CdHfN$_2$ (space group R$\bar{3}$m), +1.6% biaxial strain in the (0001) plane, other dimensions held; HSE12; calculated smallest valence-to-conduction band gap at the same k-point: 3.555 eV; strain-induced change in total energy: 10.41 meV atom⁻¹; average in-plane normal stress (+ tensile, − compressive): 8.297 GPa
Mg$_4$ZnCdS$_6$ (space group C2/m), at 20 GPa; LDA; calculated smallest valence-to-conduction band gap at the same k-point: 1.671 eV